Calculated properties

Crystal, Space group, Method, Magnitude of C_Q(Ta) [MHz], Highest nuclear quadrupole resonance frequency of tantalum [MHz]
orthorhombic Hf-Ta-Ir compound HfTaIr, "Pmmn, no. 59", r²SCAN, 1003, 214